Simulation summary

formula; symmetry; case; theory; ε_zz (z normal to the (001) plane) [%]
Ni8CuRhAl10; I4/mmm; +1.5% biaxial strain in the (001) plane; r²SCAN; -1.904
Y2CoPdC; P4/mmm; +2% biaxial strain in the (001) plane; r²SCAN; -0.472
C1 Co2 Mg1 Rh1; No. 123; under biaxial strain of +0.75% in the (001) plane; GGA-PBEsol; -0.356
Ga4 Ge1 Pb4 S12; No. 114; under biaxial strain of +1.2% in the (001) plane; HSE06; -0.792
Cu3 Ge1 Pd4; No. 139; under biaxial strain of -1.2% in the (001) plane; r²SCAN; 1.793
Cr2 Ta3; No. 139; under biaxial strain of +1.2% in the (001) plane; r²SCAN; -1.091
Ag5 Cl4 F1; No. 139; under biaxial strain of -1.2% in the (001) plane; r²SCAN; 1.181
As2 Cu1 Sb1; No. 122; under biaxial strain of -3% in the (001) plane; r²SCAN; 3.254
BeHg4Te5; I-4; +0.8% biaxial strain in the (001) plane; r²SCAN; -0.994
Cu1 P1 Pt5; No. 123; under biaxial strain of +1.5% in the (001) plane; r²SCAN; -1.667
As4 Cd1 Cu1 Ge2; No. 82; under biaxial strain of +2.4% in the (001) plane; r²SCAN; -3.196
P1 Pt5 Ti1; No. 123; under biaxial strain of +3% in the (001) plane; r²SCAN; -3.183